Calculated properties

Compound, Space group, Functional, Result
orthorhombic Al9Ta2V, Fmmm, DFT-PBEsol, formation energy -0.29 eV/atom
tetragonal Co3Ni3Sb2, P4mm, SCAN, net magnetic moment μ 0.54 μ_B/atom